Simulation summary

* Ti(N(CH3)2)4 adsorbed on Si-terminated C54-TiSi2(111) precovered with 5.5 I per nm², A = 1.82 nm²: rev-vdW-DF2 (remark: this method missed its lab check on clean surfaces) adsorption energy E<sub>ads</sub> (negative = bound) -0.73 eV
* dicobalt hexacarbonyl tert-butylacetylene adsorbed on bare InP(110), molecularly adsorbed at 0.68 per nm²: ωB97M-V//r2SCAN+rVV10 (remark: the same calculation in r2SCAN+rVV10 missed its lab check) adsorption energy (negative if bound) -1.03 eV
* Ga(CH3)3/InAs(110) (clean surface), molecularly adsorbed at 0.64 per nm²: r2SCAN+rVV10 (remark: this method missed its lab check) adsorption energy (negative if bound) -1.07 eV
* Ru(CH3)Cp(CO)2 adsorbed on Ru(0001) precovered with 7.5 NH per nm², A = 1.59 nm²: r2SCAN+rVV10//rev-vdW-DF2 (remark: the same calculation in rev-vdW-DF2 missed its lab check on clean surfaces; the layer has a lower arrangement that the search missed) adsorption energy E<sub>ads</sub> (negative = bound) -2.77 eV
* freestanding WSe<sub>2</sub> monolayer with adsorbed TaCl<sub>5</sub>, molecularly adsorbed at 0.66 per nm²: ωB97M-V//r2SCAN+rVV10 (remark: not checked against measurements) adsorption energy (negative if bound) -0.60 eV
* RuCp2 adsorbed on GaAs(100)-(2×2), ending in As-S pairs, molecularly adsorbed at 0.78 per nm²: HSE06-D3//r2SCAN+rVV10 (remark: not checked against measurements) adsorption energy (negative if bound) -0.83 eV
* CH<sub>2</sub>NH adsorbed on the (10-11) facet of Ni<sub>2</sub>Al<sub>3</sub> with Al as the terminating layer: optB88-vdW//rev-vdW-DF2 (remark: the same calculation in rev-vdW-DF2 missed its lab check) adsorption energy E<sub>ads</sub> (negative = bound) -2.68 eV, formation energy referenced to gas-phase CH<sub>4</sub>, NH<sub>3</sub> and H<sub>2</sub> -0.33 eV
* C2H4 adsorbed on bare In0.5Ga0.5As(110), coverage 0.69 per nm², intact: rev-vdW-DF2//r2SCAN+rVV10 (remark: the same calculation in r2SCAN+rVV10 missed its lab check; the alloy is an ordered stand-in) adsorption energy (negative if bound) -0.43 eV
* CuI/θ-CuAl<sub>2</sub>(001) (Al termination, C<sub>2</sub>H<sub>5</sub> precoverage 6.2 nm⁻²), A = 1.46 nm²: rev-vdW-DF2 (remark: this method missed its lab check on clean surfaces; the surface itself rearranges; the layer rearranges into a higher form than its reference, and a lower one may exist; the layer has a lower arrangement that the search missed) adsorption energy E<sub>ads</sub> (negative = bound) -2.55 eV, adsorption energy relative to that on the clean surface (positive = destabilized) 0.64 eV
* CH<sub>3</sub>CH<sub>2</sub>I adsorbed on Ir(111) with an I precoverage of 4.8 nm⁻², A = 1.03 nm²: RPBE//rev-vdW-DF2 (remark: the same calculation in rev-vdW-DF2 missed its lab check on clean surfaces) adsorption energy E<sub>ads</sub> (negative = bound) 0.58 eV, adsorption energy relative to that on the clean surface (positive = destabilized) 0.73 eV
* azabenzene on bare IrO<sub>2</sub>(110), molecularly adsorbed at 0.83 per nm²: r2SCAN+rVV10 (remark: this method missed its lab check; the thin slab distorts) adsorption energy (negative if bound) -2.90 eV
* adsorbed SiH<sub>3</sub>N(CH<sub>3</sub>)<sub>2</sub> on Ni–Si-terminated NiSi(010) (lattice constants ordered b < a < c): r2SCAN+rVV10//rev-vdW-DF2 (remark: the same calculation in rev-vdW-DF2 missed its lab check; some starts fell apart, so it may be short-lived) adsorption energy E<sub>ads</sub> (negative = bound) -2.05 eV, formation energy with CH<sub>4</sub>(g), NH<sub>3</sub>(g), SiH<sub>4</sub>(g) and H<sub>2</sub>(g) as reference species -0.19 eV
* atom of fluorine bound to the aluminum-terminated (110) face of Al<sub>3</sub>Ta already covered with 2.9 C<sub>2</sub>H<sub>5</sub> units per square nanometer, A = 1.4 nm²: rev-vdW-DF2 (remark: this method missed its lab check on clean surfaces) adsorption energy E<sub>ads</sub> (negative = bound) -5.43 eV, adsorption energy relative to that on the clean surface (positive = destabilized) 0.15 eV
* ScI<sub>3</sub> on the Al/Sc-terminated Al<sub>3</sub>Sc(111) surface at an initial Sc adatom coverage of 10.3 nm⁻², A = 1.16 nm²: optB88-vdW//rev-vdW-DF2 (remark: the same calculation in rev-vdW-DF2 missed its lab check on clean surfaces; an adsorbed state may be short-lived; it may split as it lands) adsorption energy E<sub>ads</sub> (negative = bound) -4.48 eV, adsorption energy relative to that on the clean surface (positive = destabilized) -0.83 eV
* SiH<sub>2</sub>I<sub>2</sub>(ads) on Mo<sub>3</sub>Si(110) with Si termination and a precoverage of 8.9 Si/nm², A = 1.35 nm²: r2SCAN+rVV10//rev-vdW-DF2 (remark: the same calculation in rev-vdW-DF2 missed its lab check on clean surfaces) adsorption energy E<sub>ads</sub> (negative = bound) -0.64 eV
* acetylacetone (enol) adsorbed on AlN(0001), with three F for every four top Al atoms, molecularly adsorbed at 1.00 per nm²: HSE06-D3//r2SCAN+rVV10 (remark: not checked against measurements; the slab has an unscreened polarization field; a bond of the surface opens) adsorption energy (negative if bound) -4.04 eV